{"compound": "intermetallic Mo2WAl", "space_group": "No. 225", "method": "PBEsol", "Debye temperature (elastic) [K]": 356.2}
{"compound": "RbAsS2", "space_group": "Cc", "method": "PBEsol", "Debye temperature (elastic) [K]": 122.9}
{"compound": "SiO2", "space_group": "C2221", "system": "at 4 GPa", "method": "r²SCAN", "Debye temperature (elastic) [K]": 414.3, "experimental value": "SiO2 (amorphous) at ambient pressure: Debye temperature 492 K (low-temperature limit)"}
{"compound": "Ga2ZnSSe3", "space_group": "No. 1", "method": "PBEsol", "Debye temperature (elastic) [K]": 273.2}
{"compound": "ordered Sr0.5Ca0.5SnS2", "space_group": "No. 10", "method": "PET-OMat-S (machine-learned potential)", "Debye temperature (elastic) [K]": 308.9}
{"compound": "intermetallic CrSn2", "space_group": "No. 139", "method": "LDA", "Debye temperature (elastic) [K]": 344.5}
{"compound": "AgYNa2I5Br", "space_group": "No. 1", "method": "MACE-MPA-0 (machine-learned potential)", "Debye temperature (elastic) [K]": 86.47}
{"compound": "intermetallic Cr2MoCo", "space_group": "No. 225", "method": "MACE-MPA-0 (machine-learned potential)", "Debye temperature (elastic) [K]": 472.7}
{"compound": "ordered Mo0.375W0.625", "space_group": "No. 25", "method": "PBEsol", "Debye temperature (elastic) [K]": 379.0}
{"compound": "cesium potassium bromide (CsK2Br3)", "space_group": "No. 164", "method": "PBEsol", "Debye temperature (elastic) [K]": 145.6}
{"compound": "tantalum tungsten nitride (Ta3WN4)", "space_group": "No. 187", "method": "HSE06", "Debye temperature (elastic) [K]": 591.7}
{"compound": "Na2LaBiSe4", "space_group": "P2/m", "method": "PET-OMat-S (machine-learned potential)", "Debye temperature (elastic) [K]": 210.5}
{"compound": "GaBaPO", "space_group": "No. 156", "method": "PBEsol", "Debye temperature (elastic) [K]": 301.3}
{"compound": "intermetallic LaCuZn2", "space_group": "No. 160", "method": "PBEsol", "Debye temperature (elastic) [K]": 233.1}
{"compound": "Zr3NbSi4", "space_group": "Pm", "method": "PBEsol", "Debye temperature (elastic) [K]": 534.6}
{"compound": "Na4PdPtSe4", "space_group": "Cm", "method": "SevenNet-0 (machine-learned potential)", "Debye temperature (elastic) [K]": 169.3}